Computed values

According to r2SCAN meta-GGA, monoclinic (P21/c) Hf0.5Zr0.5O2 with La on 12.5% of the cation sites and compensating vacancies on 3.12% of the O sites (clamped to the polar phase's (111) plane at +2% biaxial strain, in its own lowest orientation, one quasi-random Hf14Zr14La4O62 cell) (remark: not checked against measurements) has a shortest axis of the pseudocubic unit cell of 5.073 Å, an intermediate pseudo-cubic cell parameter of 5.222 Å and a longest pseudocubic lattice parameter of 5.370 Å.
According to DFT-LDA, t-phase Hf<sub>0.5</sub>Zr<sub>0.5</sub>O<sub>2</sub> (P42/nmc) with 3.12% Sr (cation-site basis) and 1.56% compensating O vacancies (O-site basis) (clamped to the polar phase's (001) plane at +1% biaxial strain, in its own lowest orientation, one quasi-random Zr16Hf15SrO63 cell) (remark: not checked against measurements; the tetragonal cell is distorted, and is tetragonal only on average) has a shortest axis of the pseudocubic unit cell of 5.030 Å, an intermediate pseudo-cubic cell parameter of 5.053 Å and a longest pseudocubic lattice parameter of 5.259 Å.
According to HSE06 hybrid DFT, HfO<sub>2</sub> with the monoclinic P21/c structure and dual cation substitution by Sc (6.25%) and W (3.12%) (stress-free, one quasi-random Hf29Sc2WO64 cell) (remark: not checked against measurements) has a shortest axis of the pseudocubic unit cell of 5.119 Å, an intermediate pseudo-cubic cell parameter of 5.164 Å and a longest pseudocubic lattice parameter of 5.299 Å.
According to r2SCAN meta-GGA, O-deficient, Co-doped monoclinic ZrO<sub>2</sub> (P21/c), 3.12% of cation sites holding Co and 1.56% of O sites empty for charge neutrality (stress-free, one quasi-random Zr31CoO63 cell) (remark: not checked against measurements) has a shortest axis of the pseudocubic unit cell of 5.157 Å, an intermediate pseudo-cubic cell parameter of 5.214 Å and a longest pseudocubic lattice parameter of 5.329 Å.